Simulation summary

[HSE06+D3(BJ)] rhombohedral MgAcGeBr (space group R-3m, rhombohedral), at 1.5 GPa: volume per atom = 28 A^3/atom
[SCAN] hexagonal GaP (gallium(III) phosphide) (space group P-6m2, hexagonal): mean density of states in a window of roughly ±0.2 eV centred on EF = 0.353 states/eV per atom, Fermi velocity averaged over the Fermi surface = 11.48 10⁵ m/s
[r²SCAN] orthorhombic CaPtH4 (space group Immm, orthorhombic): one-third of the trace of the high-frequency dielectric tensor = 5.714, orientationally averaged refractive index in the long-wavelength limit = 2.390
[GGA-PBEsol] tetragonal Li2InBS4 (space group I-4, tetragonal): computed band gap = 3.0 eV
[r²SCAN+rVV10] trigonal Sn6SiC (space group P3m1, trigonal): ΔEf = 0.5 eV atom⁻¹
[N12] monoclinic Sc4SbTe4 (space group C2/m, monoclinic), -3% uniaxial strain along [001]: mean density of states in a window of roughly ±0.2 eV centred on EF = 0.320 states/eV per atom, strain energy per atom = 4.678 meV/atom, stress along the uniaxial loading direction (positive for tension) = -1.867 GPa
[r²SCAN] tetragonal Rb2AsOF5 (space group I4mm, tetragonal), -0.5% biaxial strain in the (110) plane: a-axis lattice constant = 5.905 Å, length of lattice vector c = 8.947 Å, density = 3.800 g cm⁻³, mean nearest-neighbour distance = 2.036 Å, shortest Rb–neighbor distance in the first coordination shell = 2.989 Å, largest Rb–ligand distance in the first coordination shell = 3.150 Å
[r²SCAN] monoclinic Cd5ZnSe2S2Te2 (space group Cm, monoclinic): orientationally averaged effective hole mass (harmonic average) = 0.313 m0, highest Γ-point phonon frequency of the simulation cell = 286.8 1/cm, mixing enthalpy with respect to Cm Cd5ZnSe4Te2 and Cm Cd5ZnS4Te2 = -0.154 meV/atom
[PBEsol+U+D3] hexagonal AgCuAl2O4 (space group P-6m2, hexagonal): computed Eg^dir = 2.564 eV
[HSE] hexagonal BaNiO3 (barium nickelate) (space group P63mc, hexagonal), +2.4% uniaxial strain along [1-100]: computed Eg^dir = 3.184 eV
[r²SCAN] hexagonal SrPtSb (space group P-6m2, hexagonal): mean density of states in a window of roughly ±0.2 eV centred on EF = 0.476 states/eV per atom, Fermi velocity averaged over the Fermi surface = 6.429 10⁵ m/s, Drude ħω_p (rms average over x, y and z) = 4.766 eV, basal-plane Drude plasma energy ħω_p = 5.453 eV, Drude plasma frequency for light polarized along c = 2.944 eV, direction-averaged ρλ = 16.45 10⁻¹⁶ Ω m²
[rVV10] Nb4Si3GeS4 (space group I-42m), on the lattice of Nb4Si3GeSe4: lowest optical phonon frequency at Γ (imaginary shown as negative) = 100.2 1/cm